When AlGaP2 [P3m1] (on the lattice of GaAlAs2) is calculated with MACE-MPA-0+D3(BJ) (machine-learned potential), the G_H is 42.64 GPa, the modulus of elasticity (Hill average) is 102.5 GPa, the C11 is 116.0 GPa, the C12 is 32.03 GPa, the C13 is 21.08 GPa and the C33 is 136.2 GPa. We ran PBEsol+D3 on BiInSe2Te [R3m] and found that its G_H is 19.99 GPa, its modulus of elasticity (Hill average) is 53.41 GPa, its C11 is 88.92 GPa, its C12 is 42.22 GPa and its C13 is 41.84 GPa. When CoFe2Pt [Cmcm] is calculated with EAM (force field), the G_H is 82.94 GPa, the modulus of elasticity (Hill average) is 223.2 GPa, the polycrystalline Poisson's ratio ν (Hill average) is 0.346, the polycrystalline longitudinal elastic wave velocity v_l is 5.184 km/s, the shear sound speed (polycrystalline) is 2.518 km/s and the θ_D^el is 372.1 K. When BaH2S2Ti [Pmm2] is calculated with PET-OMat-S (machine-learned potential), the G_H is 43.48 GPa and the modulus of elasticity (Hill average) is 109.0 GPa. When TaW3 [Cmmm] is calculated with EAM (force field), the G_H is 128.2 GPa, the modulus of elasticity (Hill average) is 333.2 GPa, the polycrystalline Poisson's ratio ν (Hill average) is 0.299, the polycrystalline longitudinal elastic wave velocity v_l is 4.897 km/s, the shear sound speed (polycrystalline) is 2.621 km/s and the θ_D^el is 343.8 K. When Be2Cd2Se3Te [Pmm2] is calculated with PBE, the G_H is 24.88 GPa, the modulus of elasticity (Hill average) is 64.66 GPa, the polycrystalline Poisson's ratio ν (Hill average) is 0.299, the polycrystalline longitudinal elastic wave velocity v_l is 4.102 km/s and the shear sound speed (polycrystalline) is 2.194 km/s. When 2H-germanium is calculated with PBE (remark: doubtful), the G_H is 44.00 GPa, the modulus of elasticity (Hill average) is 106.2 GPa, the C11 is 124.8 GPa, the C12 is 29.36 GPa, the C13 is 23.03 GPa and the C33 is 143.7 GPa. Measurements on Ge (Fd-3m) find a shear modulus of 54.5 GPa (isotropic aggregate from single-crystal elastic constants) and a Young's modulus of 130 GPa. When NbRu2 [Fd-3m] is calculated with PET-OMat-S (machine-learned potential), the G_H is 83.65 GPa, the modulus of elasticity (Hill average) is 225.7 GPa, the C11 is 331.3 GPa, the C12 is 208.2 GPa, the C44 is 102.8 GPa and the polycrystalline Poisson's ratio ν (Hill average) is 0.349.